RuOsSi2 (P21, #4)
functional: r2SCAN
elastic shear modulus: 105 GPa
E: 273 GPa

Mn2Co3Si8 (P4/mmm, #123)
functional: r2SCAN
elastic shear modulus: 136 GPa
E: 338 GPa

CaSc2HfTe6 (C2/m, #12)
functional: r2SCAN+rVV10
elastic shear modulus: 14 GPa
E: 37 GPa

YTa2O5N (Pnma)
functional: r2SCAN
elastic shear modulus: 98 GPa
E: 252 GPa

Sc3W8N16 (R-3m, #166)
functional: r2SCAN
elastic shear modulus: 197 GPa
E: 489 GPa

Zr3Sn (Cmcm, #63)
functional: r2SCAN
elastic shear modulus: 45 GPa
E: 118 GPa

HfTe4 (P4/mcc, #124)
functional: r2SCAN+rVV10
elastic shear modulus: 25 GPa
E: 60 GPa

Cs2Ti9Pb5Bi6 (R-3m)
functional: r2SCAN+rVV10
elastic shear modulus: 21 GPa
E: 54 GPa

CaScAlSiO6 (P21/c, #14)
functional: r2SCAN
elastic shear modulus: 66 GPa
E: 168 GPa

SrNd2Ga2O7 (P21/c, #14)
functional: r2SCAN
elastic shear modulus: 44 GPa
E: 115 GPa

Ru3Ir (R-3m, #166)
functional: r2SCAN
elastic shear modulus: 209 GPa
E: 524 GPa

CsMg2(BF4)5 (C2/m, #12)
functional: r2SCAN
elastic shear modulus: 15 GPa
E: 38 GPa

Ca2CuSi3 (P6/mmm, #191)
functional: r2SCAN
elastic shear modulus: 57 GPa
E: 136 GPa

Sr4GeTe2 (Cc, #9)
functional: r2SCAN+rVV10
elastic shear modulus: 22 GPa
E: 53 GPa

Sc3IrO6 (R-3, #148)
functional: r2SCAN
elastic shear modulus: 64 GPa
E: 174 GPa

SnO2 (Pbca)
functional: r2SCAN+rVV10
elastic shear modulus: 80 GPa
E: 210 GPa
experiment: SnO2 (P42/mnm): shear modulus = 101.7 GPa, Young's modulus = 263 GPa (298 K)